## BaCaCu₂Si₂ (P3̄m1), (112̄0) face, film thickness 8.2 Å
LDA results
vacuum work function: 3.57 eV

## MgBeSi2As4 (I-4)
GGA-PBEsol results
ΔEf: -0.20 eV atom⁻¹